DFT results

NdPtIn [P-62m]
functional: SOGGA
magnetization M: 1.16 μB/atom